Simulation summary

crystal  space group  case  theory  result
B2 AuZn  Pm$\bar{3}$m  -0.5% uniaxial strain along [111]  DFT-PBEsol  ρ$_{0λ}$ within the basal plane 8.134 10⁻¹⁶ Ω m²; c-axis resistivity–mean free path product 8.017 10⁻¹⁶ Ω m²; elastic strain energy 0.211 meV per atom; axial stress under uniaxial loading (tensile positive) -0.879 GPa
B2 PtAl  Pm$\bar{3}$m  -  DFT (LDA)  DOS within ~0.4 eV of E$_{F}$ 0.331 states/eV per atom